DFT results

formula; space group; theory; remark; net magnetic moment μ [Bohr magnetons per atom]; experiment
AgMnCl3; Pm-3m; r²SCAN+U+rVV10; -; 0.00; -
Co₇Fe₄Nb₂; R3̄m, #166; DFT (PBE); -; 1.33; -
KSiO(BO3); P321; r2SCAN meta-GGA; -; 0.00; -
CsWF7; R3m; PBE0; -; 0.00; -
AuKCl₄; I4/mcm, #140; DFT (PBE); -; 0.00; -
TeO₃; Pnna, #52; DFT (PBE); -; 0.00; -
TaAu₂CuTe₄; P4̄2m, #111; r²SCAN+rVV10; -; 0.00; -
Yb3Ni2Si2; R-3m; r2SCAN meta-GGA; -; 0.07; -
AlLi₈; P3̄m1, #164; DFT (PBE); -; 0.00; -
FeRbO₂; Fd3̄m, #227; r2SCAN meta-GGA; -; 0.00; -
LiBa3Bi2; I4/mmm; r2SCAN meta-GGA; -; 0.00; -
PdSO₄; C2/c, #15; r2SCAN meta-GGA; -; 0.00; -
SnZnCu₂S₄; I4̄, #82; DFT (PBE); -; 0.00; -
LuYSc2O6; Pmn21; r2SCAN meta-GGA; -; 0.00; -
Tl₂NaSbTe₄; I4̄2m, #121; r²SCAN+rVV10; -; 0.00; -
RbI₂Br; P2₁3, #198; r²SCAN+rVV10; -; 0.00; -
Al₂ZnGeN₄; Cmc2₁, #36; r2SCAN meta-GGA; -; 0.00; -
FeKGeO₄; P321, #150; r²SCAN+U; -; 0.00; -
Cu₆GeTe₂; R3̄m, #166; rev-vdW-DF2; -; 0.00; -
MnBF₅; P4/n, #85; r²SCAN+U+rVV10; -; 0.00; -
Bi₂ZnBa₂; Ibam, #72; DFT (PBE); -; 0.00; -
Al₃Cr₄Ce₂C₃; C2/m, #12; r2SCAN meta-GGA; -; 0.00; -
GaCuLa; Pnma, #62; DFT-LDA; -; 0.00; -
ReGdO₄Br₂; Cmcm, #63; r²SCAN+rVV10; the magnetic order is undecided; 0.00; -
Fe₄ZnCuO₈; R3m, #160; r2SCAN meta-GGA; the magnetic order is undecided; 0.79; Cu0.5Zn0.5Fe2O4 (alloy, Fd-3m): saturation moment per atom 0.671 μB
PtTi₃; Pm3̄m, #221; r2SCAN meta-GGA; -; 0.00; -
Rb2MnPtF6; I4/mmm; r2SCAN meta-GGA; -; 0.00; -
SrGeO3; Pm-3m; r²SCAN+rVV10; -; 0.00; -
MoO₂Br₂; Fmm2, #42; rev-vdW-DF2; -; 0.00; -
Na2CrO3; Cmc21; r²SCAN+U; the magnetic order is undecided; 0.33; -
RuTlCs₂F₆; Fm3̄m, #225; r2SCAN meta-GGA; -; 0.10; -
AlV₃Zr₂; P6₃/mmc, #194; r2SCAN meta-GGA; -; 0.17; -